Simulation summary

- K4MgZnSn2 (C2/m): r2SCAN DOS effective mass m_d* of the conduction band 0.91 m0, effective density of states in the conduction band at 300 K 2.2e+19 cm⁻³, E_CB2 − E_CB1 0.32 eV, hole eff. mass 0.95 m0, hole DOS effective mass 1.1 m0, VB effective density of states at 300 K 2.8e+19 cm⁻³
- Cd3ZnTe4 (P-43m): r2SCAN+rVV10 DOS effective mass m_d* of the conduction band 0.10 m0, effective density of states in the conduction band at 300 K 7.9e+17 cm⁻³, E_CB2 − E_CB1 1.37 eV, hole eff. mass 0.60 m0, hole DOS effective mass 1.8 m0, VB effective density of states at 300 K 6.1e+19 cm⁻³
- Ca2GaNbO6 (C2/m): r2SCAN DOS effective mass m_d* of the conduction band 1.5 m0, effective density of states in the conduction band at 300 K 4.6e+19 cm⁻³, E_CB2 − E_CB1 0.08 eV, hole eff. mass 1.9 m0, hole DOS effective mass 3.2 m0, VB effective density of states at 300 K 1.4e+20 cm⁻³
- Cu2ZrSe2S (C2/m): r2SCAN DOS effective mass m_d* of the conduction band 0.90 m0, effective density of states in the conduction band at 300 K 2.1e+19 cm⁻³, E_CB2 − E_CB1 0.52 eV, hole eff. mass 0.67 m0, hole DOS effective mass 0.80 m0, VB effective density of states at 300 K 1.8e+19 cm⁻³
- Cs2Al2O(OH)6 (Aea2): r2SCAN DOS effective mass m_d* of the conduction band 0.44 m0, effective density of states in the conduction band at 300 K 7.4e+18 cm⁻³, E_CB2 − E_CB1 1.36 eV, hole eff. mass 22 m0, hole DOS effective mass 18 m0, VB effective density of states at 300 K 1.8e+21 cm⁻³
- Y3SbO7 (P-1): r2SCAN DOS effective mass m_d* of the conduction band 0.64 m0, effective density of states in the conduction band at 300 K 1.3e+19 cm⁻³, E_CB2 − E_CB1 1.31 eV, hole eff. mass 4.0 m0, hole DOS effective mass 8.0 m0, VB effective density of states at 300 K 5.6e+20 cm⁻³
- Na3Mn2PaTe6 (C2/m): r2SCAN+rVV10 DOS effective mass m_d* of the conduction band 23 m0, effective density of states in the conduction band at 300 K 2.7e+21 cm⁻³, CB1–CB2 separation within the CBM spin channel 0.08 eV, hole eff. mass 1.2 m0, hole DOS effective mass 1.5 m0, VB effective density of states at 300 K 4.7e+19 cm⁻³
- Ba3O2(PO4) (Cm): r2SCAN DOS effective mass m_d* of the conduction band 12 m0, effective density of states in the conduction band at 300 K 1.1e+21 cm⁻³, CB1–CB2 separation within the CBM spin channel 0.00 eV, hole eff. mass 37 m0, hole DOS effective mass 15 m0, VB effective density of states at 300 K 1.4e+21 cm⁻³
- MnV3Sb2(PO4)6 (P1): r2SCAN+U DOS effective mass m_d* of the conduction band 9.3 m0, effective density of states in the conduction band at 300 K 7.1e+20 cm⁻³, CB1–CB2 separation within the CBM spin channel 0.01 eV, exchange splitting between the conduction band minima of the two spin channels 0.98 eV, hole eff. mass 21 m0, hole DOS effective mass 10 m0
- K2NaO(NO2) (I4cm): r2SCAN DOS effective mass m_d* of the conduction band 33 m0, effective density of states in the conduction band at 300 K 4.7e+21 cm⁻³, E_CB2 − E_CB1 0.00 eV, hole eff. mass 2.9 m0, hole DOS effective mass 18 m0, VB effective density of states at 300 K 2e+21 cm⁻³
- Fr2NaAlF6 (R-3m): r2SCAN DOS effective mass m_d* of the conduction band 0.41 m0, effective density of states in the conduction band at 300 K 6.5e+18 cm⁻³, E_CB2 − E_CB1 1.64 eV, hole eff. mass 14 m0, hole DOS effective mass 18 m0, VB effective density of states at 300 K 1.9e+21 cm⁻³
- CsLiPbS2 (C2/m): r2SCAN+rVV10 DOS effective mass m_d* of the conduction band 0.72 m0, effective density of states in the conduction band at 300 K 1.5e+19 cm⁻³, E_CB2 − E_CB1 0.38 eV, hole eff. mass 2.5 m0, hole DOS effective mass 5.8 m0, VB effective density of states at 300 K 3.5e+20 cm⁻³
- Ag2CuHF6 (Pmn21): r2SCAN DOS effective mass m_d* of the conduction band 5.4 m0, effective density of states in the conduction band at 300 K 3.1e+20 cm⁻³, CB1–CB2 separation within the CBM spin channel 0.00 eV, exchange splitting between the conduction band minima of the two spin channels 1.47 eV, hole eff. mass 3.6 m0, hole DOS effective mass 7.4 m0
- CsAuSiSe3 (C2/m): r2SCAN+rVV10 DOS effective mass m_d* of the conduction band 0.76 m0, effective density of states in the conduction band at 300 K 1.7e+19 cm⁻³, E_CB2 − E_CB1 0.19 eV, hole eff. mass 0.95 m0, hole DOS effective mass 0.97 m0, VB effective density of states at 300 K 2.4e+19 cm⁻³
- C18H14FNO3S (P-1): r2SCAN+rVV10 DOS effective mass m_d* of the conduction band 5.6 m0, effective density of states in the conduction band at 300 K 3.3e+20 cm⁻³, E_CB2 − E_CB1 0.26 eV, hole eff. mass 17 m0, hole DOS effective mass 8.0 m0, VB effective density of states at 300 K 5.7e+20 cm⁻³
- Ba6Sc2Ga4O15 (P2/c): r2SCAN DOS effective mass m_d* of the conduction band 0.58 m0, effective density of states in the conduction band at 300 K 1.1e+19 cm⁻³, E_CB2 − E_CB1 0.06 eV, hole eff. mass 6.0 m0, hole DOS effective mass 5.2 m0, VB effective density of states at 300 K 3e+20 cm⁻³
- SrNb2O4 (Pbcm): r2SCAN DOS effective mass m_d* of the conduction band 2.6 m0, effective density of states in the conduction band at 300 K 1e+20 cm⁻³, E_CB2 − E_CB1 0.27 eV, hole eff. mass 0.69 m0, hole DOS effective mass 0.67 m0, VB effective density of states at 300 K 1.4e+19 cm⁻³
- Ca3LaCr2Ti2O12 (P1): r2SCAN+U DOS effective mass m_d* of the conduction band 8.5 m0, effective density of states in the conduction band at 300 K 6.2e+20 cm⁻³, CB1–CB2 separation within the CBM spin channel 1.87 eV, hole eff. mass 2.0 m0, hole DOS effective mass 6.9 m0, VB effective density of states at 300 K 4.5e+20 cm⁻³
- K3TlI4 (I4/mmm): r2SCAN+rVV10 DOS effective mass m_d* of the conduction band 0.80 m0, effective density of states in the conduction band at 300 K 1.8e+19 cm⁻³, E_CB2 − E_CB1 0.06 eV, hole eff. mass 0.57 m0, hole DOS effective mass 1.7 m0, VB effective density of states at 300 K 5.3e+19 cm⁻³
- K2CuNbSe4 (Fddd): r2SCAN+rVV10 DOS effective mass m_d* of the conduction band 3.0 m0, effective density of states in the conduction band at 300 K 1.3e+20 cm⁻³, E_CB2 − E_CB1 0.00 eV, hole eff. mass 1.9 m0, hole DOS effective mass 5.3 m0, VB effective density of states at 300 K 3.1e+20 cm⁻³
- KMoTeO6 (P-31c): r2SCAN DOS effective mass m_d* of the conduction band 3.0 m0, effective density of states in the conduction band at 300 K 1.3e+20 cm⁻³, CB1–CB2 separation within the CBM spin channel 0.00 eV, hole eff. mass 2.3 m0, hole DOS effective mass 5.3 m0, VB effective density of states at 300 K 3e+20 cm⁻³
- K2NiVS4 (Fddd): r2SCAN DOS effective mass m_d* of the conduction band 13 m0, effective density of states in the conduction band at 300 K 1.1e+21 cm⁻³, CB1–CB2 separation within the CBM spin channel 0.00 eV, exchange splitting between the conduction band minima of the two spin channels 0.66 eV, hole eff. mass 4.0 m0, hole DOS effective mass 4.0 m0
- TlRu(SO4)2 (C2/m): r2SCAN DOS effective mass m_d* of the conduction band 16 m0, effective density of states in the conduction band at 300 K 1.5e+21 cm⁻³, CB1–CB2 separation within the CBM spin channel 1.16 eV, hole eff. mass 8.6 m0, hole DOS effective mass 8.0 m0, VB effective density of states at 300 K 5.7e+20 cm⁻³
- MnCr2TaO8 (Cmmm): r2SCAN+U DOS effective mass m_d* of the conduction band 6.9 m0, effective density of states in the conduction band at 300 K 4.6e+20 cm⁻³, CB1–CB2 separation within the CBM spin channel 1.04 eV, hole eff. mass 3.0 m0, hole DOS effective mass 6.3 m0, VB effective density of states at 300 K 4e+20 cm⁻³